DFT results

| Crystal | Symmetry | Functional | Remark | Result |
|---|---|---|---|---|
| Cs4NiP2S8 | P-1 | r²SCAN+rVV10 | - | nickel electric field gradient (Vzz) -17.9 ×10²¹ V/m²; asymmetry parameter of the electric field gradient at Ni 0.03; magnitude of e²qQ/h at the Ni site 70.1 MHz; highest nuclear quadrupole resonance frequency of nickel 35.0 MHz; phosphorus electric field gradient (Vzz) 2.23 ×10²¹ V/m²; asymmetry parameter of the electric field gradient at P 0.98 |
| Cs₃CoBr₅ | I4/mcm, No. 140 | r²SCAN+U+rVV10 | - | cobalt site moment 2.59 μB |
| HfNbSnC | P6₃mc, No. 186 | DFT (r2SCAN) | - | hafnium electric field gradient (Vzz) 10.9 ×10²¹ V/m²; asymmetry parameter of the electric field gradient at Hf 0.00; magnitude of e²qQ/h at the Hf site 885 MHz; highest nuclear quadrupole resonance frequency of hafnium 190 MHz; niobium electric field gradient (Vzz) 0.98 ×10²¹ V/m²; asymmetry parameter of the electric field gradient at Nb 0.00 |
| LaMg₆Sn₂ | P4/mmm, No. 123 | DFT (r2SCAN) | - | ε1 at 633 nm -14; ε2 at 633 nm 25 |
| Ni₂Al₂Si | Pmmn, No. 59 | DFT (r2SCAN) | - | Ni 3d contribution to N(EF) in states per eV per Ni atom 0.30; Al 3p contribution to N(EF) in states per eV per Al atom 0.21; Si 3p contribution to N(EF) in states per eV per Si atom 0.25 |
| Fe₅V(PO₄)₆ | P1, No. 1 | hybrid DFT (HSE06) | - | computed smallest valence-to-conduction band separation at the same k-point 1.38 eV |
| Rb₃NdAc₂S₆ | C2/m, No. 12 | r²SCAN+rVV10 | - | electron DOS mass mde 1.2 m₀; CB effective density of states at 300 K 3.5e+19 cm^-3; energy separation between the two lowest conduction bands 0.35 eV; hole mass 1.8 m₀; mh* (DOS) 3.2 m₀; VB effective density of states at 300 K 1.4e+20 cm^-3 |
| Ca₂MgZn₄Ga₃ | P4̄m2, No. 115 | DFT (r2SCAN) | metallic, and in good metals electrons carry most of the heat | B/G ratio 1.88; P-wave velocity VP 4.56 km s⁻¹; S-wave velocity VS 2.54 km s⁻¹; average sound velocity 2.83 km s⁻¹; characteristic Debye temperature Θ 313 K; minimal lattice thermal conductivity (k_min) 0.74 W/(m·K) |
| BaBi2F11 | Ibam | DFT (r2SCAN) | - | computed VBM–CBM gap 0.00 eV |
| Zr₃Fe₈Al | R3m, No. 160 | DFT (r2SCAN) | - | cell volume per atom 14.3 Å³/atom |
| CaAgP | P6̄2m, No. 189 | DFT (r2SCAN) | - | Ca 3d contribution to N(EF) in states per eV per Ca atom 0.001; Ag 4d contribution to N(EF) in states per eV per Ag atom 0.001; P 3p contribution to N(EF) in states per eV per P atom 0.004 |
| ThAl₄C₄ | I4/m, No. 87 | DFT (r2SCAN) | - | elastic modulus c16 -15.3 GPa |